First-principles data

* In2O3 (Ia-3) doped with niobium to 9.5×10²⁰ cm⁻³ (3.12% of the indium sites), ordered array of neutral impurities, 6 nearest-neighbor O, pure host's r2SCAN lattice, local symmetry 2, spin-orbit coupling neglected: HSE06 on r2SCAN geometries (remark: not checked against measurements; another form is close in energy, and other methods may prefer it; its carriers just fill a band of the ordered array, and might be free in a random alloy) mean energy of the second-lowest Nb d level in the conduction band (above the valence band edge) 4.97 eV, bottom of the second-lowest Nb d level in the conduction band (above the valence band edge) 4.95 eV, top of the second-lowest Nb d level in the conduction band (above the valence band edge) 4.99 eV, filling of the second-lowest Nb d level in the conduction band 0.0 %, share on Nb of the second-lowest Nb d level in the conduction band 28 %